Simulation summary

Crystal & Symmetry & System & experiment & Theory & Remark & Result \\
\hline
hexagonal Cu3Pd & P6_3/mmc, no. 194 & - & - & DFT (r2SCAN) & - & phonon resistivity ρph perpendicular to c at T = 300 K 3.048 μΩ cm; c-axis resistivity due to electron-phonon scattering at 300 K 2.859 μΩ cm; e-ph coupling constant 0.124; electron mean free path at 300 K 30.97 nm \\
PCl3 & P63 & at 0.5 GPa & - & r²SCAN+D3(BJ) & - & lowest zone-centre optic mode frequency (negative when imaginary) 53.76 cm-1 \\
rhombohedral TiAl2MgO6 & R3, no. 146 & - & - & MACE-MPA-0 (machine-learned potential) & - & second-order elastic constant C44 89.51 GPa; Poisson's ratio (Hill) 0.275; longitudinal sound velocity vl (polycrystalline) 9.139 km s⁻¹; isotropic aggregate VS 5.093 km s⁻¹; ΘD (elastic) 795.7 K \\
SrCo3Ga2 & P6/mmm & on the lattice of SrIr3Ga2 & - & DFT (PBEsol) & - & lowest zone-centre optic mode frequency (negative when imaginary) 34.43 cm-1 \\
In3Ga4P6As & R3m & -3% biaxial strain in the (0001) plane & - & DFT (r2SCAN) & - & lowest zone-centre optic mode frequency (negative when imaginary) 34.69 cm-1 \\
hexagonal Al3CuZr3Si2 & P-62m, no. 189 & - & - & DFT (PBEsol) & - & arithmetic mean of the Voigt and Reuss shear moduli 80.36 GPa; Young's modulus (Voigt–Reuss–Hill average) 201.5 GPa; second-order elastic constant C11 224.0 GPa; second-order elastic constant C12 97.46 GPa; second-order elastic constant C13 91.59 GPa; second-order elastic constant C33 217.0 GPa \\
orthorhombic ordered MgS0.2Se0.8 & Immm, no. 71 & uniaxially strained by +3.6% along [010] & - & DFT (PBEsol) & without LO-TO splitting & highest-frequency Γ mode without LO–TO splitting 322 cm-1 \\
rhombohedral RbN3 & R-3m, no. 166 & same cell size and shape as KN3 & - & PBEsol+D3(BJ) & - & calculated minimum direct band gap 4.352 eV \\
W2Co3Al & Cmmm & -2.4% biaxial strain in the (001) plane & - & DFT (PBEsol) & without LO-TO splitting & highest-frequency Γ mode without LO–TO splitting 454 cm-1 \\
I2BrF & C2/m & - & - & rVV10 & doubtful & hole effective mass (harmonic mean over directions) 1.162 m_e \\
trigonal AgAs & P-3m1, no. 164 & - & - & rMS-RPBEl & - & cell volume per atom 21.9 A^3/atom \\
monoclinic ordered In0.75Ga0.25Sb0.25P0.25As0.5 & Cm, no. 8 & - & - & r²SCAN0 & - & cell volume per atom 27.2 A^3/atom \\
trigonal Pd2IrMg6 & P-3m1, no. 164 & - & - & DFT (r2SCAN) & - & room-temperature resistivity 9.4 μΩ cm \\
hexagonal Zn3YSb3 & P6_3/mmc, no. 194 & - & - & SevenNet-0 (machine-learned potential) & - & arithmetic mean of the Voigt and Reuss shear moduli 12.97 GPa; Young's modulus (Voigt–Reuss–Hill average) 35.64 GPa; second-order elastic constant C11 73.53 GPa; second-order elastic constant C12 48.41 GPa; second-order elastic constant C13 35.02 GPa; second-order elastic constant C33 53.43 GPa \\
tetragonal ordered MgSe0.25Te0.75 & I-42m, no. 121 & - & - & GW (G0W0 from PBE) & - & calculated minimum direct band gap 3.524 eV \\
MgAgAs-type PtTiGe & - & uniaxially strained by +1.5% along [110] & - & DFT (PBEsol) & - & elastic strain energy 2.192 meV atom⁻¹; applied uniaxial stress (σ > 0 for tension) 2.743 GPa \\
cubic MnVK2F6 & Fm-3m, no. 225 & - & - & DFT (PBEsol) & without LO-TO splitting & highest-frequency Γ mode without LO–TO splitting 495 cm-1 \\
orthorhombic ordered Zn0.5Hg0.5Se & Cmmm, no. 65 & - & - & GW (G0W0 from HSE06) & - & calculated Eg 1.21 eV \\
hexagonal SnMoScN & P6_3mc, no. 186 & - & - & MS2 & - & electronic density of states near the Fermi level (within about 0.2 eV) 0.325 states/eV per atom \\
trigonal RuW4Ta & P-3m1, no. 164 & - & - & DFT (r2SCAN) & - & out-of-plane (c-axis) ρλ product 7.925 10⁻¹⁶ Ω m² \\
gamma-TaNO & - & (001) biaxial strain, ε = -0.8% & - & DFT (PBEsol) & - & low-frequency dielectric constant 33.7 \\
trigonal VNb2Ti2N5 & P3m1, no. 156 & - & - & PET-OMAD-S (machine-learned potential) & - & formation enthalpy -1.47 eV atom⁻¹ \\
AgAu5Ga2 & I4/mmm & - & - & SOGGA & - & formation enthalpy -0.09 eV atom⁻¹ \\
monoclinic Pb3NbZr2Mg6 & C2/m, no. 12 & - & - & hybrid DFT (HSE06) & - & formation enthalpy -0.07 eV atom⁻¹ \\
tetragonal Cs2SeF2Cl4 & I4/mmm, no. 139 & uniaxially strained by +2.25% along [110] & - & hybrid DFT (HSE06) & - & cell volume per atom 30.9 A^3/atom \\
Sr2Sn & Fm-3m & - & - & DFT (r2SCAN) & - & lowest zone-centre optic mode frequency (negative when imaginary) 110.0 cm-1; lattice thermal conductivity at 300 K, averaged over x, y and z 3.772 W m⁻¹ K⁻¹; average κL at 300 K (isotopically pure) 3.852 W m⁻¹ K⁻¹ \\
hexagonal Al2Y & P6_3/mmc, no. 194 & - & Al2Y (Fd-3m): density = 3.933 g/cm³ (X-ray density) & DFT (r2SCAN) & - & mass density 3.911 g/cm^3; mean nearest-neighbour distance 2.900 Å; unit-cell parameter a 5.516 Å; cell parameter along the c axis 9.208 Å; ⟨dNN⟩ (Y site, 16-fold coordination) 3.292 Å \\
cubic Li3PS4 & I-43m, no. 217 & - & - & PET-MAD-S 1.6+D3(BJ) (machine-learned potential) & - & cell volume per atom 17.1 A^3/atom \\
Ti3TaGa2N2 & P3m1 & - & - & r²SCAN+SOC & - & calculated Eg 0.00 eV \\
monoclinic NbCrSr2O6 & C2/m, no. 12 & uniaxially strained by +2% along [010] & - & PET-OMat-S+D3(BJ) (machine-learned potential) & not the ground state & cell volume per atom 12.7 A^3/atom \\
tetragonal AuNi5 & P4/mmm, no. 123 & - & - & DFT (PBEsol) & - & formation enthalpy 0.09 eV atom⁻¹ \\
monoclinic CuPdO2 & C2/m, no. 12 & - & - & MACE-MPA-0 (machine-learned potential) & - & arithmetic mean of the Voigt and Reuss shear moduli 25.45 GPa; Young's modulus (Voigt–Reuss–Hill average) 68.25 GPa; Poisson's ratio (Hill) 0.341; longitudinal sound velocity vl (polycrystalline) 4.131 km s⁻¹; isotropic aggregate VS 2.030 km s⁻¹; ΘD (elastic) 284.5 K \\